When Ag2Al7 in P-31m is calculated with r2SCAN, the volumetric mass density is 4.59 g/cc, the energy above the convex hull of competing phases is 30 meV atom⁻¹, the crystal binding energy relative to isolated atoms is 3.42 eV/atom and the density of states at the Fermi level is 0.36 per eV per atom.

When MgPtS3 in R-3 is calculated with HSE06, the computed band gap Eg is 2.09 eV.

When YTh2H6 in P-3m1 is calculated with PBEsol, the volume is 12.7 Å³/atom.

When Ti2RuO6 in P42/mnm is calculated with r2SCAN+U, the shear modulus G is 109 GPa and the elastic modulus is 283 GPa.

When Li2GaAlSi2 in P-4m2 is calculated with r2SCAN, the magnetic moment per atom is 0.00 μB/atom.

We ran r2SCAN+rVV10 on antiperovskite Ba3OSn in Pm-3m and found that its K0 is 43 GPa.

When CoCuNi6 in Fm-3m is calculated with r2SCAN, the magnetic moment per atom is 0.73 μB/atom.

When the BiOPt (111) surface in P4/nmm is calculated with r2SCAN (remark: perhaps lowered by a distortion), the γ_surf is 0.34 J/m2.

We ran r2SCAN on C2HfN4 in C2/c and found that its r2SCAN electronic dielectric constant is 4.22.

We ran r2SCAN on the (100) surface of Hf2Al3 in Fdd2 and found that its E_vac − EF is 3.95 eV.

We ran r2SCAN, from the optical spectrum on CrMgN8Sc3Zr3 in Pmmm and found that its plasma frequency of the conduction electrons is 4.29 eV.

We ran r2SCAN+rVV10 on the As3In4Te (100) surface in I-42m and found that its γ_surf is 0.41 J/m2.